{"formula": "RbCl3", "sg": "R-3m", "xc": "r2SCAN+rVV10", "net moment [μB/atom]": 0.0}